DFT results

We ran transition-state theory on HSE06-D3(BJ)//r2SCAN+rVV10 on the etch step (*O)2Si(OH)2 + HF(g) → (*O)2SiF(OH) + H2O(g) (HF replacing OH, with a neighbouring group of the surface as the proton's relay) on OH-covered amorphous SiO2 (4.1 nm⁻²) (Si site with initial Si–O bond lengths of 1.60, 1.63, 1.64 and 1.64 Å, cell area 1.45 nm²) (remark: r2SCAN+rVV10 missed its lab check on barriers; one patch of a glass that a learned potential made; one site of one small amorphous model; the surface is metastable, as it has a lower form) and found that its log10(rate/s⁻¹) per free site, from the gas at 1 Torr and 250 °C is -0.4, its log10(rate/s⁻¹) per free site, from the gas at 1 Torr and 600 °C is 0.4, its log10 of the rate constant (s⁻¹) from the adsorbed state at 25 °C is -4.0, its log10 of the rate constant (s⁻¹) from the adsorbed state at 250 °C is 2.5 and its log10 of the rate constant (s⁻¹) from the adsorbed state at 600 °C is 5.9.